Simulation summary

At the PBEsol on rescaled r2SCAN geometries level, an isolated 0.2 nm thick (112) slab of Pt<sub>2</sub>Si (I4/mmm, no. 139) (1 monolayer, 300 K, transport along [1-10]) (remark: not checked against measurements) shows a ballistic conductance divided by width (G<sub>b</sub>/W) of 3.03 G₀/nm, a Sharvin conductance per unit area of 1.16 ×10¹⁵ S/m², a Sharvin conductance per unit area relative to the bulk value of 2.13 and a fraction of bulk conductivity at the same constant scattering time of 2.15.